Computed values

[r²SCAN+rVV10] C2H5SH* on clean MgO(100), 0.71 intact molecules per nm²: surface distortion energy = 0.04 eV, adsorbate deformation energy = 0.02 eV, interaction energy between the distorted adsorbate and distorted surface = -0.60 eV, nonlocal correlation contribution to the adsorption energy (dispersion) = -0.23 eV
[r²SCAN on r²SCAN+rVV10 geometries] amorphous organosilicate dielectric (SiCOH) containing one -CH3 group per silicon atom (simulated as Si₂₂C₂₂O₃₃H₆₆), reaction Si-O + HCl → Si-Cl + H-O of one molecule with one Si-O bond, at one 1.64 Å bond picked for a low transition state, with the attacked Si bonded to O at 1.62, O at 1.64, O at 1.65 and C at 1.84 Å, and the leaving O to 2 Si at an angle of 127° to the bond (remark: the same calculation in r2SCAN+rVV10 missed its lab check on reaction energies; the glass is a bond-switching model): energy of reaction from the separated gas molecule and glass, negative when energetically favored = 0.24 eV
[PBEsol ΔSCF on r²SCAN+rVV10 geometries] (2×2)-O_fcc/Ir(111) at θ_O = 0.25, surface Ir atom (bonded to 9 Ir, and to F of the adsorbate; 1.2 Å below the adsorbate-free surface's top heavy atom; one of 3 alike) beside reacted NF3 (split into NO (with O from the slab, with no bond to the surface) and 3 × F (on Ir)), surface coverage 0.98 nm⁻² (remark: its lab check passed, but had no case like this; other products may be lower): Ir 4f7/2 core-level binding energy relative to EF (calibrated against one experimental peak) = 60.86 eV, Ir 4f7/2 binding energy shift relative to the substrate peak = 0.05 eV
[DFT-PBEsol] polar o-Hf₀.₅Zr₀.₅O₂ with 3.12% of the cations replaced by Sr and 1.56% of the O sites left vacant as compensation, (111) film, +3% biaxial strain, Zr₁₆Hf₁₅SrO₆₃ SQS cell, single domain, axis 1 = long axis, axis 3 ∥ P (fluorite reference) (remark: not checked against measurements): second-order elastic constant C11 = 222 GPa, second-order elastic constant C22 = 337 GPa, second-order elastic constant C33 = 342 GPa, second-order elastic constant C23 = 101 GPa, second-order elastic constant C13 = 60 GPa, second-order elastic constant C12 = 83 GPa
[PBEsol on HSE06 geometries] HfO₂ on SiO₂/Si(001), O vacancy (charge 0; 2.2 Å into the amorphous SiO2 from the Si/SiO2 interface at the channel's lower face; nearest its centre are Si at 1.3 Å, Si at 1.3 Å and O at 2.1 Å) in a stack (remark: atoms' shifts narrowly missed their lab check; one small model of the interface): defect-induced initial-state O 1s CLS of a single atom at 3.8 Å from the centre of the defect = -0.01 eV
[ωB97M-V//ωB97X-D3(BJ)] gas-phase fragmentation of SiS₂⁺ to S⁺ and neutral SiS (remark: not checked against measurements): D(0 K) = 3.52 eV
[ωB97M-V//ωB97X-D3(BJ)] gas-phase dissociation AlMe2Ph → AlMePh + CH3 (remark: not checked against measurements): energy required to break the bond at T = 0 K = 3.69 eV
[DFT-HSE06] an O vacancy near the interface of monoclinic HfO2(001) on amorphous SiO2, 2.5 Å into the monoclinic HfO2 from interface 1, total charge 0, reaction: among the atoms of the O vacancy + H2, a step that breaks Hf-H and forms Hf-H and Hf-H (remark: one path at one site in one model; a more direct path may be much lower; a doubtful saddle; no saddle lies above both ends; not checked against measurements): transition-state energy, ETS, with the bare neutral site and H₂ in the gas phase as the energy zero = 0.29 eV
[r²SCAN+rVV10] perovskite-type SrTiO₃ in which barium replaces 4 of the strontium atoms in 8 formula units, one quasi-random cell, (001) film at +3% biaxial strain, space group Ama2, pseudocubic axes a ≤ b (remark: not checked against measurements; for one orientation of the dopants): a = 4.069 Å, cell length b = 4.069 Å, cell length c = 3.861 Å, V/Z = 63.92 Å³, mean octahedron–anion–octahedron bond angle = 170.1 deg
[harmonic transition-state theory on rev-vdW-DF2] AlBrI₂* → AlI₂* + Br* step on the Al-terminated γ-TiAl(110) slab (remark: this method missed its lab check on barriers): log10(k1/s⁻¹), forward step, T = 200 °C = 11.7, log10(k1/s⁻¹), forward step, T = 300 °C = 11.9, log10(k1/s⁻¹), forward step, T = 400 °C = 12.0, log10 of the reverse rate constant in s⁻¹ at 300 °C, per site at unit coverages = 11.8, log10 of the reactive sticking probability at 300 °C = 0.0
[rev-vdW-DF2] elementary step cyclo[C(CH₂CH)CH(O)CHCHCHCH]* → cyclo[C(CHCH)CH(O)CHCHCHCH]* + H* on the Ru(10-11) surface (remark: not checked against measurements): reaction energy with each species adsorbed separately = -0.60 eV
[binary-encounter-Bethe (BEB) theory on Hartree-Fock orbitals with an ωB97M-V threshold] gaseous AlMe2Et, name: ethyldimethylaluminium (remark: not checked against measurements): total electron impact ionisation cross-section at 70 eV = 14.9 Å², total electron impact ionisation cross-section at 100 eV = 14.3 Å², total electron impact ionisation cross-section at 200 eV = 11.0 Å², total electron impact ionisation cross-section at 500 eV = 6.33 Å², total electron impact ionisation cross-section at 1000 eV = 3.80 Å²
[ωB97M-V//r²SCAN+rVV10] Si(111) covered by 1 ML H (one per top Si atom), etch step (*Si)SiBr3 → *SiBr + SiBr2(g) (SiBr2 leaving), 1.15 nm² supercell (remark: r2SCAN+rVV10 missed its lab check on barriers): activation energy = 1.75 eV, reverse activation energy from the adsorbed products = 0.45 eV, effective barrier including desorption, defined as the largest rise from any state to a later state = 1.75 eV
[DFT-r2SCAN] amorphous indium gallium zinc oxide with an atomic ratio of In:Ga:Zn = 3:1:2, O atom (bonded to 3 In and 1 Ga; 3.95 Å from the defect) at an O vacancy holding one H (charge -1; as H on metal; the missing O was bonded to 2 In and 2 Zn; nearest metals In at 1.3 Å, In at 1.7 Å, In at 2.8 Å, Zn at 3.8 Å and Ga at 3.8 Å) (remark: such values missed their lab check; a learned potential made the glass; metals trap two of the electrons, and in HSE06 such forms are almost never as stable as charge +1): nuclear quadrupole coupling constant C_Q of ¹⁷O = -2.02 MHz, electric field gradient asymmetry parameter = 0.84
[DFT-HSE06] alpha-quartz SiO₂ (space group P3₂21), B replacing Si adjacent to interstitial Cu, lowest-energy configuration for each charge state (remark: the supercell may bias an open shell's anisotropy; not checked against measurements): defect level E(+1/0) − Ev, hydrostatic strain with ΔV/V₀ = -1.5% = 2.746 eV, defect level E(+1/0) − Ev, hydrostatic strain with ΔV/V₀ = +1.5% = 2.707 eV, defect level E(+1/0) − Ev, (001) biaxial strain of -2% = 2.756 eV, defect level E(+1/0) − Ev, (001) biaxial strain of +2% = 2.681 eV, Fermi level above EV at which the stable charge state changes between +1 and 0, for the lowest-energy defect orientation at -1% strain under uniaxial stress along [100] = 2.737 eV, Fermi level above EV at which the stable charge state changes between +1 and 0, for the lowest-energy defect orientation at +1% strain under uniaxial stress along [100] = 2.711 eV
[binary-encounter-Bethe (BEB) theory on Hartree-Fock orbitals with an ωB97M-V threshold] gaseous HfOBr2, name: dibromooxohafnium (remark: not checked against measurements; Hartree-Fock's electronic state may differ from DFT's): total electron impact ionisation cross-section at 100 eV = 12.1 Å², total electron impact ionisation cross-section at 200 eV = 9.48 Å², total electron impact ionisation cross-section at 500 eV = 5.52 Å², total electron impact ionisation cross-section at 1000 eV = 3.33 Å²
[r²SCAN-D4//ωB97X-D3(BJ)] gas-phase negative ion formation via e⁻ + AlOF₂ → AlOF⁻ + F (remark: not checked against measurements): minimum energy thermochemically required for the reaction at 0 K = 3.29 eV
[r²SCAN+rVV10] freestanding HfO₂ membrane with (211) faces and 5 cation layers, derived from the antipolar orthorhombic Pbca polymorph, +3% biaxially strained bare slab, indexed to a 10.0 × 5.2 × 5.0 Å cell (remark: not checked against measurements): cation layer 1 effective coordination number (layers numbered from the higher-vacuum-level side) = 5.3, cation layer 2 effective coordination number (layers numbered from the higher-vacuum-level side) = 6.8, cation layer 3 effective coordination number (layers numbered from the higher-vacuum-level side) = 6.8, cation layer 4 effective coordination number (layers numbered from the higher-vacuum-level side) = 6.6, cation layer 5 effective coordination number (layers numbered from the higher-vacuum-level side) = 5.4
[ωB97M-V/SMD//B3LYP-D4 with no outer waters] aqueous conversion of [BiCl2(H2O)6]⁺ (dodecahedral, singlet) to [BiCl2(H2O)3]⁺ (square pyramidal, singlet), liquid water as the balancing species (remark: not checked against measurements): ΔG° at 25 °C = -3.4 kJ mol⁻¹
[DFT-HSE06] zinc-blende InP, Zn replacing In (remark: not checked against measurements): q_max (stable charge states) = 0.00 e, lowest stable charge state = -1 e
[r²SCAN+rVV10] fluorinated α-Al2O3(1-102), with 8.2 terminal F and 8.2 bridging F per nm², band of the Al-F stretch of F bonded to Al (mixed with the motion of the slab's own bonds; the higher in wavenumber of 2 such; one mode per cell), 1.2 nm² surface cell (remark: not checked against measurements): infrared intensity I⊥ (per cell, field perpendicular to the surface plane) = 610 km/mol
[LAK on r²SCAN geometries] amorphous indium gallium zinc oxide with an atomic ratio of In:Ga:Zn = 1:1:4, Zn atom (bonded to 4 O; 2.36 Å from the defect) at interstitial H (charge -1; as a hydroxyl; nearest metals Zn at 2.4 Å, Zn at 2.4 Å, Ga at 3.1 Å, In at 3.4 Å and Ga at 3.4 Å) (remark: such values missed their lab check; a learned potential made the glass; metals trap two of the electrons, and in HSE06 such forms are almost never as stable as charge +1): C_Q (e²qQ/h) of ⁶⁷Zn = 25.3 MHz
[LAK ΔSCF on r²SCAN geometries] amorphous In-Ga-Zn oxide (In:Ga:Zn = 1:3:6), O atom (neighbours Zn at 1.90 Å (which has 4 O), Zn at 1.97 Å (4 O), Zn at 2.00 Å (4 O), Zn at 2.09 Å (5 O); 3.06 Å from the defect) at an O vacancy holding one H (charge -1; as H on metal; the missing O was bonded to 2 Ga and 2 Zn; nearest metals Ga at 1.3 Å, Zn at 1.8 Å, Zn at 2.0 Å, Zn at 3.1 Å and Ga at 3.6 Å) (remark: not checked against measurements; a learned potential made the glass; metals trap two of the electrons, and in HSE06 such forms are almost never as stable as charge +1; includes a lasting rearrangement of the glass; without the cell's charged background, about 0.2 eV higher per unit of positive charge): O 1s XPS binding energy shift vs. the mean over O atoms in the defect-free film = -0.19 eV
[r²SCAN with HSE06 band edges] ZnInGaO4 (space group R3m), Bi on In's site (remark: a charge may not be stable; such peaks were too low in GaN): PL peak position for radiative electron capture by the +2 charge state = 0.71 eV